Calculated properties

In2Te5(I), In 3d XPS peak, reference: indium, in space group 139 by r2SCAN meta-GGA => core-level-to-VBM binding energy difference 444.28 eV, core-level shift (CLS) 0.38 eV, core-level binding energy shift due to initial-state effects -0.16 eV, screening contribution to the core-level shift 0.55 eV
Ga8BiAs7 (space group F-43m), Ga 2p core level, reference: gallium, in space group 64 by r2SCAN meta-GGA => core-level-to-VBM binding energy difference 1116.88 eV, core-level shift (CLS) 0.48 eV, core-level binding energy shift due to initial-state effects -0.03 eV, screening contribution to the core-level shift 0.52 eV